With LDA, we obtain for NbSSe (P6_3mc, no. 186) (at 1 GPa) an electronic density of states near the Fermi level (within about 0.2 eV) of 0.957 states/eV per atom.
With r²SCAN, we obtain for ReMoO6 (P4mm, no. 99) (+3% uniaxial strain along [100], other dimensions held) an electronic density of states near the Fermi level (within about 0.2 eV) of 0.171 states/eV per atom.
Calculations on Ta2PdS6 (C2/m, no. 12) (-1.5% uniaxial strain along [010]) with GGA-PBE yield an electronic density of states near the Fermi level (within about 0.2 eV) of 0.142 states/eV per atom.
Calculations on SnTiC2 (R-3m, no. 166) (at 1.5 GPa) with PBE+SOC yield an electronic density of states near the Fermi level (within about 0.2 eV) of 0.202 states/eV per atom and an average Fermi velocity of 5.037 10⁵ m/s.
With revPBE, we obtain for CrFeB8 (C2/m, no. 12) an electronic density of states near the Fermi level (within about 0.2 eV) of 0.113 states/eV per atom.
With GGA-PBEsol, we obtain for W2CoPt (Pmm2) (at 8 GPa) an electronic density of states near the Fermi level (within about 0.2 eV) of 0.543 states/eV per atom and an average Fermi velocity of 4.625 10⁵ m/s.
Calculations on MnFe (P4/mmm) with GGA-PBE (remark: doubtful) yield an electronic density of states near the Fermi level (within about 0.2 eV) of 1.505 states/eV per atom and an average Fermi velocity of 3.282 10⁵ m/s.
With LDA, we obtain for NiCu (Cmmm) (remark: doubtful) an electronic density of states near the Fermi level (within about 0.2 eV) of 0.888 states/eV per atom.
With revTPSS, we obtain for Ti2CN (R-3m, no. 166) (+4.5% uniaxial strain along [1-100]) an electronic density of states near the Fermi level (within about 0.2 eV) of 0.338 states/eV per atom and an average Fermi velocity of 5.885 10⁵ m/s.
With r²SCAN, we obtain for TiBiO3 (Pm-3m, no. 221) an electronic density of states near the Fermi level (within about 0.2 eV) of 0.502 states/eV per atom.
Calculations on NbSnSe2Te2 (P2/m, no. 10) (-1.5% biaxial strain in the (001) plane) with LDA yield an electronic density of states near the Fermi level (within about 0.2 eV) of 0.439 states/eV per atom.
With LDA, we obtain for tau-MnAl (P4/mmm) an electronic density of states near the Fermi level (within about 0.2 eV) of 0.585 states/eV per atom, an average Fermi velocity of 4.471 10⁵ m/s, a spin polarisation near the Fermi level of -39.95 % and a highest spin magnetic moment among all atomic sites of 2.064 Bohr magnetons. Measurements on MnAl (τ, P4/mmm) find an ordered moment of 1.94 μB (for Mn).
Calculations on HfWSiPd (Pmmm, no. 47) with AM05 yield an electronic density of states near the Fermi level (within about 0.2 eV) of 0.571 states/eV per atom.
Calculations on Ge2As2O5 (P-3m1, no. 164) with rev-vdW-DF2 yield an electronic density of states near the Fermi level (within about 0.2 eV) of 0.055 states/eV per atom.
Calculations on KPdIn (F-43m, no. 216) (at 3 GPa) with LDA yield an electronic density of states near the Fermi level (within about 0.2 eV) of 0.505 states/eV per atom.
Calculations on ZrHfCN (R3m, no. 160) (on the lattice of TiHfCN) with GGA-PBE yield an electronic density of states near the Fermi level (within about 0.2 eV) of 0.211 states/eV per atom and an average Fermi velocity of 9.257 10⁵ m/s.